At the mBEEF level, the MgPbS₂ (100) surface [C2/m] (5.6 Å thick) shows a CBM depth below vacuum of 2.8 eV.
At the r2SCAN+rVV10 level, a 2D sheet of PtTeCl₂ [P1̄] (4 monolayers) shows a CBM depth below vacuum of 5.6 eV.
According to HSEsol, the LaPTe (010) surface [Pnma] (4.0 Å thick) has a CBM depth below vacuum of 4.4 eV.
At the DFT (PBEsol) level, the RbK₂Cl₃ (010) surface [Immm] (6.4 Å thick) shows a CBM depth below vacuum of 1.2 eV.